Calculated properties

Formula & System & Theory & Remark & up-minus-down polarization difference in n-type SBH, averaged over both electrodes [eV] & Energy difference between the two polarisation directions (upward minus downward) [J/m^2] \\
\hline
Ru/o-Hf$_{0.5}$Zr$_{0.5}$O$_{2}$/Ru stack in short circuit ((111)-oriented Pca2_1 film, (0001)-oriented metal) & 6 cation planes thick, ordered alloy, hcp Ru strained to fit the film, abrupt single-domain model, polarization counted from cubic fluorite, with Zn in place of all the outermost cations and 1 O removed for each outermost cation at its top interface & RPBE on r2SCAN+rVV10 geometries & not checked against measurements & -0.21 & -0.32 \\